At the LDA level, a free-standing 2D crystal of MoSTe [Cm, #8] (2L) (remark: doubtful) shows an ionization potential of 4.76 eV.
At the PBEsol level, Al2InB3Sb3As3 [Cm, #8] shows a volume of 21.3 Å3/atom.